Calculated properties

Q: What does r2SCAN meta-GGA give for monoclinic LaGeS3 (space group P21/c, no. 14)?
A: The RMS atomic displacement (S, a axis, 298 K) is 0.113 angstrom, the square root of the b-axis mean-square displacement of S at 298 K is 0.108 angstrom and the rms thermal displacement of S atoms parallel to c at 298 K is 0.110 angstrom.

Q: What does r2SCAN+rVV10 give for monoclinic SrBiCuSe3 (space group P21/m, no. 11)?
A: The RMS atomic displacement (Cu, a axis, 298 K) is 0.151 angstrom, the square root of the b-axis mean-square displacement of Cu at 298 K is 0.140 angstrom, the rms thermal displacement of Cu atoms parallel to c at 298 K is 0.138 angstrom, the RMS atomic displacement (Se, a axis, 298 K) is 0.110 angstrom, the square root of the b-axis mean-square displacement of Se at 298 K is 0.097 angstrom and the rms thermal displacement of Se atoms parallel to c at 298 K is 0.107 angstrom.

Q: What does r2SCAN+U give for triclinic ordered Ba0.5Ca0.5CoF4 (space group P-1, no. 2)?
A: The RMS atomic displacement (Ba, a axis, 298 K) is 0.094 angstrom, the square root of the b-axis mean-square displacement of Ba at 298 K is 0.135 angstrom, the rms thermal displacement of Ba atoms parallel to c at 298 K is 0.102 angstrom, the RMS atomic displacement (Ca, a axis, 298 K) is 0.097 angstrom, the square root of the b-axis mean-square displacement of Ca at 298 K is 0.094 angstrom and the rms thermal displacement of Ca atoms parallel to c at 298 K is 0.094 angstrom.

Q: What does r2SCAN+U give for orthorhombic CoSn2O5 (space group Cmcm, no. 63)?
A: The RMS atomic displacement (O, a axis, 298 K) is 0.105 angstrom, the square root of the b-axis mean-square displacement of O at 298 K is 0.076 angstrom and the rms thermal displacement of O atoms parallel to c at 298 K is 0.078 angstrom.

Task: estimate the r2SCAN meta-GGA result for hexagonal Y2In (space group P63/mmc, no. 194).
Answer: rms thermal displacement of Y atoms parallel to c at 298 K 0.105 angstrom, Y RMS displacement ⊥ c at 298 K 0.107 angstrom, rms thermal displacement of In atoms parallel to c at 298 K 0.105 angstrom and In RMS displacement ⊥ c at 298 K 0.099 angstrom

Task: estimate the r2SCAN meta-GGA result for trigonal YScIrO6 (space group P-31c, no. 163).
Answer: rms thermal displacement of O atoms parallel to c at 298 K 0.087 angstrom and O RMS displacement ⊥ c at 298 K 0.080 angstrom

Task: estimate the r2SCAN meta-GGA result for MnPt (space group P4/mmm).
Answer: rms thermal displacement of Mn atoms parallel to c at 298 K 0.064 angstrom, Mn RMS displacement ⊥ c at 298 K 0.069 angstrom, rms thermal displacement of Pt atoms parallel to c at 298 K 0.066 angstrom and Pt RMS displacement ⊥ c at 298 K 0.060 angstrom

Q: What does r2SCAN meta-GGA give for monoclinic bismuth metaphosphate (space group P21/c, no. 14)?
A: The RMS atomic displacement (O, a axis, 298 K) is 0.121 angstrom, the square root of the b-axis mean-square displacement of O at 298 K is 0.110 angstrom and the rms thermal displacement of O atoms parallel to c at 298 K is 0.114 angstrom.

Q: What does r2SCAN+rVV10 give for orthorhombic Ba2TmInSe5 (space group Cmc21, no. 36)?
A: The RMS atomic displacement (In, a axis, 298 K) is 0.103 angstrom, the square root of the b-axis mean-square displacement of In at 298 K is 0.126 angstrom, the rms thermal displacement of In atoms parallel to c at 298 K is 0.114 angstrom, the RMS atomic displacement (Se, a axis, 298 K) is 0.100 angstrom, the square root of the b-axis mean-square displacement of Se at 298 K is 0.107 angstrom and the rms thermal displacement of Se atoms parallel to c at 298 K is 0.107 angstrom.

Q: What does r2SCAN+rVV10 give for SbTe (space group P-3m1)?
A: The rms thermal displacement of Sb atoms parallel to c at 298 K is 0.148 angstrom, the Sb RMS displacement ⊥ c at 298 K is 0.110 angstrom, the rms thermal displacement of Te atoms parallel to c at 298 K is 0.118 angstrom and the Te RMS displacement ⊥ c at 298 K is 0.100 angstrom.

Task: estimate the r2SCAN meta-GGA result for Y3O2F5 (space group Pnma).
Answer: RMS atomic displacement (F, a axis, 298 K) 0.105 angstrom, square root of the b-axis mean-square displacement of F at 298 K 0.112 angstrom and rms thermal displacement of F atoms parallel to c at 298 K 0.100 angstrom

Q: What does r2SCAN meta-GGA give for trigonal BaAlSiH (space group P3m1, no. 156)?
A: The rms thermal displacement of H atoms parallel to c at 298 K is 0.139 angstrom and the H RMS displacement ⊥ c at 298 K is 0.153 angstrom.

Task: estimate the r2SCAN+rVV10 result for monoclinic ZrSeS (space group P21/m, no. 11).
Answer: RMS atomic displacement (Zr, a axis, 298 K) 0.084 angstrom, square root of the b-axis mean-square displacement of Zr at 298 K 0.080 angstrom, rms thermal displacement of Zr atoms parallel to c at 298 K 0.124 angstrom, RMS atomic displacement (Se, a axis, 298 K) 0.093 angstrom, square root of the b-axis mean-square displacement of Se at 298 K 0.086 angstrom and rms thermal displacement of Se atoms parallel to c at 298 K 0.093 angstrom

Task: estimate the r2SCAN meta-GGA result for monoclinic CaPO3 (space group P21/c, no. 14).
Answer: RMS atomic displacement (Ca, a axis, 298 K) 0.086 angstrom, square root of the b-axis mean-square displacement of Ca at 298 K 0.110 angstrom, rms thermal displacement of Ca atoms parallel to c at 298 K 0.098 angstrom, RMS atomic displacement (P, a axis, 298 K) 0.078 angstrom, square root of the b-axis mean-square displacement of P at 298 K 0.106 angstrom and rms thermal displacement of P atoms parallel to c at 298 K 0.088 angstrom

Q: What does r2SCAN meta-GGA give for hexagonal Ba3SrNb2O9 (space group P63/m, no. 176)?
A: The rms thermal displacement of O atoms parallel to c at 298 K is 0.147 angstrom and the O RMS displacement ⊥ c at 298 K is 0.120 angstrom.

Q: What does r2SCAN+rVV10 give for orthorhombic RbVSe2 (space group Fddd, no. 70)?
A: The RMS atomic displacement (Rb, a axis, 298 K) is 0.172 angstrom, the square root of the b-axis mean-square displacement of Rb at 298 K is 0.169 angstrom, the rms thermal displacement of Rb atoms parallel to c at 298 K is 0.161 angstrom, the RMS atomic displacement (V, a axis, 298 K) is 0.108 angstrom, the square root of the b-axis mean-square displacement of V at 298 K is 0.136 angstrom and the rms thermal displacement of V atoms parallel to c at 298 K is 0.139 angstrom.

Task: estimate the r2SCAN+U result for orthorhombic Mg3CoO4 (space group Cmmm, no. 65).
Answer: RMS atomic displacement (O, a axis, 298 K) 0.065 angstrom, square root of the b-axis mean-square displacement of O at 298 K 0.065 angstrom and rms thermal displacement of O atoms parallel to c at 298 K 0.065 angstrom

Q: What does r2SCAN meta-GGA give for orthorhombic Ca2CuAlO5 (space group Ima2, no. 46)?
A: The RMS atomic displacement (Al, a axis, 298 K) is 0.063 angstrom, the square root of the b-axis mean-square displacement of Al at 298 K is 0.066 angstrom, the rms thermal displacement of Al atoms parallel to c at 298 K is 0.066 angstrom, the RMS atomic displacement (O, a axis, 298 K) is 0.084 angstrom, the square root of the b-axis mean-square displacement of O at 298 K is 0.079 angstrom and the rms thermal displacement of O atoms parallel to c at 298 K is 0.088 angstrom.

Task: estimate the r2SCAN+U result for monoclinic Ni3VO4(AsO4) (space group C2/m, no. 12).
Answer: RMS atomic displacement (As, a axis, 298 K) 0.056 angstrom, square root of the b-axis mean-square displacement of As at 298 K 0.060 angstrom, rms thermal displacement of As atoms parallel to c at 298 K 0.057 angstrom, RMS atomic displacement (O, a axis, 298 K) 0.077 angstrom, square root of the b-axis mean-square displacement of O at 298 K 0.075 angstrom and rms thermal displacement of O atoms parallel to c at 298 K 0.076 angstrom

Q: What does r2SCAN+U give for monoclinic chromium(III) metaphosphate (space group P21/c, no. 14)?
A: The RMS atomic displacement (O, a axis, 298 K) is 0.109 angstrom, the square root of the b-axis mean-square displacement of O at 298 K is 0.108 angstrom and the rms thermal displacement of O atoms parallel to c at 298 K is 0.106 angstrom.

Q: What does r2SCAN+rVV10 give for orthorhombic KNaTe (space group Pnma, no. 62)?
A: The RMS atomic displacement (K, a axis, 298 K) is 0.154 angstrom, the square root of the b-axis mean-square displacement of K at 298 K is 0.154 angstrom, the rms thermal displacement of K atoms parallel to c at 298 K is 0.170 angstrom, the RMS atomic displacement (Na, a axis, 298 K) is 0.164 angstrom, the square root of the b-axis mean-square displacement of Na at 298 K is 0.148 angstrom and the rms thermal displacement of Na atoms parallel to c at 298 K is 0.149 angstrom.

Task: estimate the r2SCAN+rVV10 result for monoclinic Sr2SnSbAs (space group P21/m, no. 11).
Answer: RMS atomic displacement (Sr, a axis, 298 K) 0.127 angstrom, square root of the b-axis mean-square displacement of Sr at 298 K 0.120 angstrom, rms thermal displacement of Sr atoms parallel to c at 298 K 0.128 angstrom, RMS atomic displacement (Sn, a axis, 298 K) 0.131 angstrom, square root of the b-axis mean-square displacement of Sn at 298 K 0.123 angstrom and rms thermal displacement of Sn atoms parallel to c at 298 K 0.119 angstrom

Task: estimate the r2SCAN+rVV10 result for monoclinic bismuth diselenide (space group C2/m, no. 12).
Answer: RMS atomic displacement (Bi, a axis, 298 K) 0.123 angstrom, square root of the b-axis mean-square displacement of Bi at 298 K 0.130 angstrom, rms thermal displacement of Bi atoms parallel to c at 298 K 0.131 angstrom, RMS atomic displacement (Se, a axis, 298 K) 0.109 angstrom, square root of the b-axis mean-square displacement of Se at 298 K 0.125 angstrom and rms thermal displacement of Se atoms parallel to c at 298 K 0.116 angstrom

Q: What does r2SCAN+U give for monoclinic Sr3CoRuO6 (space group C2/c, no. 15)?
A: The RMS atomic displacement (Sr, a axis, 298 K) is 0.076 angstrom, the square root of the b-axis mean-square displacement of Sr at 298 K is 0.075 angstrom, the rms thermal displacement of Sr atoms parallel to c at 298 K is 0.076 angstrom, the RMS atomic displacement (Co, a axis, 298 K) is 0.070 angstrom, the square root of the b-axis mean-square displacement of Co at 298 K is 0.084 angstrom and the rms thermal displacement of Co atoms parallel to c at 298 K is 0.101 angstrom.

Task: estimate the r2SCAN+U result for monoclinic YVO3 (space group C2/c, no. 15).
Answer: RMS atomic displacement (O, a axis, 298 K) 0.079 angstrom, square root of the b-axis mean-square displacement of O at 298 K 0.080 angstrom and rms thermal displacement of O atoms parallel to c at 298 K 0.078 angstrom

Q: What does r2SCAN meta-GGA give for monoclinic Cs2H6TeO6Cl2 (space group P21/c, no. 14)?
A: The RMS atomic displacement (Te, a axis, 298 K) is 0.135 angstrom, the square root of the b-axis mean-square displacement of Te at 298 K is 0.129 angstrom, the rms thermal displacement of Te atoms parallel to c at 298 K is 0.121 angstrom, the RMS atomic displacement (Cl, a axis, 298 K) is 0.159 angstrom, the square root of the b-axis mean-square displacement of Cl at 298 K is 0.161 angstrom and the rms thermal displacement of Cl atoms parallel to c at 298 K is 0.165 angstrom.

Task: estimate the r2SCAN meta-GGA result for β-strontium carbodiimide (space group R-3m, no. 166).
Answer: rms thermal displacement of Sr atoms parallel to c at 298 K 0.124 angstrom, Sr RMS displacement ⊥ c at 298 K 0.103 angstrom, rms thermal displacement of C atoms parallel to c at 298 K 0.106 angstrom, C RMS displacement ⊥ c at 298 K 0.106 angstrom, rms thermal displacement of N atoms parallel to c at 298 K 0.106 angstrom and N RMS displacement ⊥ c at 298 K 0.132 angstrom

Q: What does r2SCAN+rVV10 give for orthorhombic NaScCl4 (space group Pbcn, no. 60)?
A: The RMS atomic displacement (Na, a axis, 298 K) is 0.168 angstrom, the square root of the b-axis mean-square displacement of Na at 298 K is 0.149 angstrom, the rms thermal displacement of Na atoms parallel to c at 298 K is 0.168 angstrom, the RMS atomic displacement (Sc, a axis, 298 K) is 0.139 angstrom, the square root of the b-axis mean-square displacement of Sc at 298 K is 0.125 angstrom and the rms thermal displacement of Sc atoms parallel to c at 298 K is 0.114 angstrom.

Task: estimate the r2SCAN meta-GGA result for corundum-type dirhodium trioxide.
Answer: rms thermal displacement of Rh atoms parallel to c at 298 K 0.049 angstrom, Rh RMS displacement ⊥ c at 298 K 0.047 angstrom, rms thermal displacement of O atoms parallel to c at 298 K 0.063 angstrom and O RMS displacement ⊥ c at 298 K 0.060 angstrom

Task: estimate the r2SCAN meta-GGA result for trigonal Bi2In4S9 (space group P-3c1, no. 165).
Answer: rms thermal displacement of Bi atoms parallel to c at 298 K 0.107 angstrom, Bi RMS displacement ⊥ c at 298 K 0.108 angstrom, rms thermal displacement of In atoms parallel to c at 298 K 0.112 angstrom, In RMS displacement ⊥ c at 298 K 0.106 angstrom, rms thermal displacement of S atoms parallel to c at 298 K 0.109 angstrom and S RMS displacement ⊥ c at 298 K 0.103 angstrom

Q: What does r2SCAN meta-GGA give for orthorhombic dibarium pyrophosphate?
A: The RMS atomic displacement (O, a axis, 298 K) is 0.111 angstrom, the square root of the b-axis mean-square displacement of O at 298 K is 0.116 angstrom and the rms thermal displacement of O atoms parallel to c at 298 K is 0.109 angstrom.

Task: estimate the r2SCAN+rVV10 result for monoclinic Ba2ZnSbP (space group P21/m, no. 11).
Answer: RMS atomic displacement (Ba, a axis, 298 K) 0.133 angstrom, square root of the b-axis mean-square displacement of Ba at 298 K 0.105 angstrom, rms thermal displacement of Ba atoms parallel to c at 298 K 0.111 angstrom, RMS atomic displacement (Zn, a axis, 298 K) 0.113 angstrom, square root of the b-axis mean-square displacement of Zn at 298 K 0.119 angstrom and rms thermal displacement of Zn atoms parallel to c at 298 K 0.124 angstrom